Computed values

Within HSE06 on r2SCAN geometries, an O atom (bonded to 2 Ga and 1 Zn; 2.82 Å from the defect) at an O vacancy holding one H (charge +1; as H on metal; the missing O was bonded to 2 Ga and 1 Zn; nearest metals Ga at 2.0 Å, Ga at 2.0 Å, Zn at 2.6 Å, Ga at 3.1 Å and Ga at 3.3 Å) in amorphous GaZnO_x (Ga/Zn = 5/1) (remark: such values missed their lab check; a learned potential made the glass) is found to have a quadrupole coupling C_Q of ¹⁷O of 5.68 MHz.
A substitutional Ca impurity at the C site (Ca(C)) in 4H-CSi (4H polytype, hexagonal (h) C site, charge +2, Ca relaxed off the site, no free-carrier scattering, 1e20 defects/cm³) was studied in PBEsol (partly with r2SCAN force constants) + T-matrix and Boltzmann transport (remark: the same calculation in r2SCAN missed its lab check on dopants that give free carriers; the defect's scattering is probably a little low; rough, as its electronic state depends on the k-points), where its mean phonon-defect scattering rate (2 THz) equals 1.3 ns⁻¹, its mean phonon-defect scattering rate (3 THz) equals 23 ns⁻¹, its mean phonon-defect scattering rate (4 THz) equals 320 ns⁻¹, its mean phonon-defect scattering rate (6 THz) equals 170 ns⁻¹, its mean phonon-defect scattering rate (8 THz) equals 170 ns⁻¹ and its mean phonon-defect scattering rate (12 THz) equals 160 ns⁻¹.
The band of the Ge-S stretch of S bonded to Ge and Hf (mixed with the Hf-S stretch of S bonded to Ge and Hf; one mode per cell) at the reacting site after the step S-H* + Hf(NMe2)4 → S-Hf(NMe2)3* + HNMe2 on Ge(100)-(2×1) surface made up of H–Ge–Ge–SH dimers with all SH groups on one side of the row (1.3 nm² cell) was studied in rev-vdW-DF2 (remark: the product may have lower forms), where its mean length of the stretching bonds equals 2.239 Å.
Within rev-vdW-DF2//r2SCAN+rVV10, the reaction O(surface) + 2 HF(g) → 2 F(surface) + H2O(g) on initially clean monoclinic WO3(001) with 1.8 × 10¹⁴ O atoms per cm² replaced, each by 2 F atoms (1.08 nm² cell) (remark: not checked against measurements) is found to have a mean reaction energy (from zero up to this coverage) of -0.70 eV and a mean reaction energy (from 0.9 per nm² up to this coverage) of -0.68 eV.
Within CCSD(T)//ωB97X-D3(BJ), the gas-phase dissociation AlCl(NMe2)2 → Al(NMe2)2 + Cl (remark: not checked against measurements) is found to have a bond dissociation energy at 0 K of 5.24 eV.
The etch step (*NH)(*O)SiF2 + HF(g) → (*O)SiF3···*NH2 (HF adding across the Si-N back bond, with a neighbouring group of the surface as the proton's relay; once the site has reacted with 1 HF) on a-Si2N2O slab carrying 1.7 NH2, 3.4 OH and 3.4 NH per nm² of surface (at the Si that starts bonded to F at 1.58, F at 1.60, O at 1.62 and N at 1.68 Å, 1.18 nm² cell) was studied in transition-state theory on HSE06-D3(BJ)//r2SCAN+rVV10 (remark: r2SCAN+rVV10 missed its lab check on barriers; a higher saddle may lie on the way; its edge-sharing tetrahedra may be unusually reactive; one patch of a glass that a learned potential made; one site of one small amorphous model; the surface is metastable, as it has a lower form), where its log10 of the rate of crossing the barrier in s⁻¹ (from the gas at 1 Torr, per free site, 250 °C) equals -1.7, its log10 of the rate of crossing the barrier in s⁻¹ (from the gas at 1 Torr, per free site, 600 °C) equals -0.4, its log10 of the rate constant of crossing the barrier in s⁻¹ (from the adsorbed state, 25 °C) equals -9.9, its log10 of the rate constant of crossing the barrier in s⁻¹ (from the adsorbed state, 250 °C) equals -0.4 and its log10 of the rate constant of crossing the barrier in s⁻¹ (from the adsorbed state, 600 °C) equals 4.5.
The reaction Si-O + CH3OH → Si-OCH3 + H-O of one molecule with one Si-O bond in amorphous SiOCN with 11 at.% H (Si40O40N18C10H14 model) (at one 1.63 Å bond picked for a low transition state, with the attacked Si bonded to 4 O, and the leaving O to 2 Si at an angle of 144° to the bond) was studied in r2SCAN+rVV10 (remark: this method missed its lab check on reaction energies; the glass is a bond-switching model), where its reaction energy (from the free gas and the empty glass, negative if favourable) equals -0.84 eV.
Within r2SCAN + T-matrix, a substitutional Co impurity at the Mg site (Co(Mg)) in rock-salt MgO (neutral, 3 unpaired electrons) (remark: not checked against measurements; leaves out scattering by the defect's spin or reorientation) is found to have a lowest resonant phonon-scattering frequency (sharp or broad, from the scattering phase shifts) of 6.2 THz.
Within rev-vdW-DF2, the reaction Al(C2H5)2* + NiCl2* → Al(C2H5)2Cl* + NiCl* on Al-terminated NiAl(100) is found to have a Ni-Cl distance in the transition state (breaking bond) of 3.85 Å, a Al-Cl distance in the transition state (forming bond) of 3.50 Å, a magnitude of the transition state's imaginary frequency (rigid slab) of 41 cm-1 and a zero-point correction to the forward barrier of 0.00 eV.
aluminum-doped, cation-deficient Zn0.67Mg0.33O, hexagonal BN-like polymorph with planarity enforced, 12.5% dopant and 6.25% compensating vacancies on cation sites (stress-free, one quasi-random Zn23Mg16Al6O48 cell) was studied in r2SCAN+rVV10 (remark: not checked against measurements), where its energy relative to the wurtzite phase equals -2.0 meV per formula unit.
the reaction SiH2Cl2* → SiH2Cl* + Cl* on Ni/Si-terminated NiSi(111) precovered with 1.9 (EtCp) per nm² (1.54 nm² cell) was studied in rev-vdW-DF2 (remark: this method missed its lab check on clean surfaces' barriers; an adsorbed state may be short-lived; only an estimate, as no saddle converged), where its activation barrier from the adsorbed reactant equals 0.02 eV.
Within DD-r2SCAN, a vacancy of Ti in anatase TiO2 in I41/amd (net spin 1 μB at charge -1 and 0 μB at charge -2, in a metastable form at charge -1) (remark: one charge is never the lowest (negative U); the host also self-traps holes; such values missed their lab check) is found to have a vertical emission energy if radiative (hole capture at charge -2) of 0.31 eV and a vertical photoionization energy (hole release from charge -1) of 3.88 eV.